DFT results

Within DFT (r2SCAN), the recoil ejection of Al from the surface of pristine (10-10) facet of AlN (Al atom 0.21 Å below the topmost atom, with 3 Al-N bonds to the surface, recoil along the outward surface normal, 0.93 nm² cell, 0 K) is found to have a mean length of its Al-N bonds to the surface (before the kick) of 1.81 Å, a q(Al) of the kicked atom (Bader partitioning, before recoil) of 2.32 e and a pre-recoil average Bader net charge of the nitrogen atoms bonded to it of -2.37 e.